Computed values

| crystal | space group | system | functional | remark | computed electronic band gap [eV] | experimental value |
|---|---|---|---|---|---|---|
| Sb2SSeI2 | Pm, #6 | 2D sheet, 1 layer | HSE06+D3(BJ) | - | 1.91 | - |
| LiRaAgAs2 | I-4m2 | (100) surface, 6.9 Å film | HISS | - | 0.00 | - |
| ordered Sr0.25Ca0.75O3 | C2, #5 | - | LDA | - | 2.27 | - |
| Ba2CaSeO6(110) surface | Fm-3m, #225 | 11.5 Å film | HSE06 | - | 3.37 | - |
| Ba3EuH4Cl4 | I4mm, #107 | - | LDA+U | - | 1.78 | - |
| CdSe | C2, #5 | - | r2SCAN | - | 0.61 | CdSe (phase not stated): band gap = 1.7 eV (bulk macrocrystals) |
| AgIn4(100) surface | I4/m, #87 | 10.3 Å film | HISS | - | 0.00 | - |
| Co3PdNi2(101) surface | P4/mmm, #123 | 4.9 Å film | HSE06 | - | 0.00 | - |
| ZrTi2Nb2N5 | I4mm | (110) surface, 8.7 Å film | HSEsol | - | 0.00 | - |
| ScZrN2(110) surface | P4/mmm, #123 | 6.8 Å film | HLE17 | - | 0.00 | - |
| CrIr5(110) surface | P4/mmm, #123 | 3.8 Å film | HISS | - | 0.00 | - |
| YbNi2Si2 | Fmmm, #69 | - | TM | 4f levels left out | 0.00 | - |
| CaLa2ZrO6 | R-3, #148 | - | r²SCAN+D3(BJ)-ATM | - | 4.80 | - |
| MgVGe | P4/nmm | (100) surface, 3.8 Å film | HSE06 | - | 0.00 | - |
| BaIrNiZn | R3m, #160 | - | PBEsol | - | 0.00 | - |
| Zr3Ru2Si4 | C2/m | (010) surface, 6.0 Å film | r2SCAN | - | 0.00 | - |
| Ca2CdI6 | C2/m, #12 | 2D sheet, 1 layer | rVV10 | - | 2.61 | - |
| Hf2Ni2Au | P4/mbm | - | PBEsol | - | 0.00 | - |
| YIr3 | C2/m | - | HSE06 | - | 0.00 | YIr3 (R-3m): band gap = 0 eV (a metal, no gap) |
| PtAu5 | Cmmm, #65 | - | HSE06 | - | 0.00 | - |
| Zr2NiP2 | P63/mmc | (11-20) surface, 3.7 Å film | r²SCAN+rVV10 | - | 0.00 | - |
| InAlGaN3 | Pmn2_1, #31 | - | r2SCAN | - | 1.47 | - |
| wurtz-stannite MgCu2SiS4 | - | - | HSE06 | - | 3.12 | band gap = 3.2 eV (orthorhombic) |
| PdSe | P42/mmc | (101) surface, 12.7 Å film | LDA | - | 0.00 | bulk PdSe (P42/m): band gap = 0.2 eV (thermal gap) |